{"compound": "tetragonal titanium dioxide (TiO2)", "space_group": "P4_2/mnm, no. 136", "system": "rutile structure, uniaxial tensile stress along [110]", "method": "RPBE", "remark": "not checked against measurements; in r2SCAN an instability sets in before the peak", "engineering strain at the peak of the tensile stress–strain curve [%]": 15}
{"compound": "cubic platinum (Pt)", "space_group": "Fm-3m, no. 225", "system": "[100] tensile deformation with full transverse and shear relaxation", "method": "RPBE", "remark": "not checked against measurements; sensitive to the electronic smearing; in r2SCAN an instability sets in before the peak", "engineering strain at the peak of the tensile stress–strain curve [%]": 30}
{"compound": "cubic hafnium carbide (HfC)", "space_group": "Fm-3m, no. 225", "system": "[110] tensile deformation with full transverse and shear relaxation", "method": "DFT (PBEsol)", "remark": "not checked against measurements; in r2SCAN an instability sets in before the peak", "engineering strain at the peak of the tensile stress–strain curve [%]": 27.5}
{"compound": "cubic ruthenium (Ru)", "space_group": "Fm-3m, no. 225", "system": "[221] tensile deformation with full transverse and shear relaxation", "method": "RPBE", "remark": "not checked against measurements; in r2SCAN an instability sets in before the peak", "engineering strain at the peak of the tensile stress–strain curve [%]": 15}